Q: What does transition-state theory on r²SCAN+rVV10 (no better than guessing on published processes) give for the initial uptake of MoCl5 after the inhibitor bis(dimethylamino)dimethylsilane (100 Pa; a layer with a one-molecule gap in each cell wherever it stays) on bare Ru(0001) surface relative to amorphous SiO2 with 4.1 OH nm⁻² (precursor at 10 Pa) (remark: this method missed its lab check on sticking probabilities; first steps on ideal surfaces, not a film's selectivity; one patch of a glass that a learned potential made; the slab has a lower form; this approach missed its lab check on selectivity; uptake on Ru(0001) is rough)?
A: The base-10 logarithm of the uptake rate on Ru(0001) relative to SiO2 at 250 °C is 4.9.